* reaction of the silicon oxynitride model cluster Si(OSiH<sub>3</sub>)<sub>3</sub>-NHSiH<sub>3</sub> with HF in water to break the Si–N bond, with 3 extra explicit water molecules and 1 M etchant, via an associative route: LC-ωPBE-D3(BJ)/SMD//B3LYP-D4 (remark: this method missed its lab check) ΔG<sub>RC</sub> relative to isolated reactants (T = 25 °C) 29.4 kJ mol⁻¹, ΔG<sub>TS1</sub> referenced to the separate reactants (Si–F bond making and H transfer, T = 25 °C) 59.8 kJ mol⁻¹, free energy of intermediate 1 (adduct) at 25 °C with respect to the separated reactants 54.7 kJ mol⁻¹, relative free energy of the second transition structure (H transfer) at 25 °C, with the sum of the isolated reactants set to zero 51.2 kJ mol⁻¹, G<sub>rel</sub> of intermediate 2 (adduct, 25 °C, reference: reactants at infinite separation) -0.1 kJ mol⁻¹, Gibbs free energy of TS3 (Si-N bond cleavage) relative to the separated reactants at 25 °C 20.6 kJ mol⁻¹
* aqueous cleavage of the Zn-O bond of Zn(OH)(H2O)2-OGa(OH)2(H2O) (a cluster model of an oxide of In, Ga, Zn or Sn, such as IGZO or ITO) by HF with H3O⁺, 3 additional explicit water molecules, 1 M preassociated etchant, incoming ligand binds to the metal first: r2SCAN-D4/SMD//B3LYP-D4 (remark: this method missed its lab check; includes the metal's uptake of water; the metal may hold too few waters; forms with a further bridge, which can be much lower, were left out) ΔG<sub>RC</sub> relative to isolated reactants (T = 25 °C) -70.6 kJ mol⁻¹, relative Gibbs energy of TS1 (Zn-F formation, 25 °C, separated reactants taken as zero) -46.7 kJ mol⁻¹, Gibbs free energy change from the separated reactants to the bond-intact intermediate bearing a new non-water ligand on the metal center at 25 °C -71.2 kJ mol⁻¹, Gibbs energy of the Zn–O cleavage transition state (TS2) at 25 °C measured from the reactants at infinite separation -56.3 kJ mol⁻¹, product-complex free energy at 25 °C, referenced to the free reactants -66.5 kJ mol⁻¹
* aqueous cleavage of the Si-N bond of Si(NH2)2F-NHSiH3 (a cluster model of silicon nitride) by water (helped by NH4⁺), with 3 extra explicit water molecules and 1 M etchant, via an associative route: ωB97M-V/SMD//B3LYP-D4 (remark: this method missed its lab check) ΔG<sub>RC</sub> relative to isolated reactants (T = 25 °C) 27.5 kJ mol⁻¹, relative Gibbs energy of TS1 (Si-O formation, 25 °C, separated reactants taken as zero) 44.8 kJ mol⁻¹, free energy of intermediate 1 (adduct) at 25 °C with respect to the separated reactants 36.0 kJ mol⁻¹, relative free energy of the second transition structure (H transfer) at 25 °C, with the sum of the isolated reactants set to zero 45.7 kJ mol⁻¹, G<sub>rel</sub> of intermediate 2 (adduct, 25 °C, reference: reactants at infinite separation) 33.5 kJ mol⁻¹, Gibbs free energy of TS3 (2 H transfers) relative to the separated reactants at 25 °C 40.4 kJ mol⁻¹
* Si-Si cleavage by F⁻(aq) in SiGe modeled as the SiH<sub>2</sub>(OH)-Si(GeH<sub>3</sub>)<sub>3</sub> cluster, with 3 extra explicit water molecules and 1 M etchant, via an associative route: ωB97M-V/C-PCM//B3LYP-D4 (remark: this method missed its lab check) ΔG<sub>RC</sub> relative to isolated reactants (T = 25 °C) 31.8 kJ mol⁻¹, relative Gibbs energy of TS1 (Si-F formation, 25 °C, separated reactants taken as zero) 36.9 kJ mol⁻¹, free energy of intermediate 1 (adduct) at 25 °C with respect to the separated reactants 25.8 kJ mol⁻¹, Gibbs free energy of the second intermediate (bond cleaved, new group on the central atom) relative to the separated reactants at 25 °C 1.0 kJ mol⁻¹, Gibbs free energy of TS3 (H transfer) relative to the separated reactants at 25 °C 19.0 kJ mol⁻¹, product-complex free energy at 25 °C, referenced to the free reactants -51.7 kJ mol⁻¹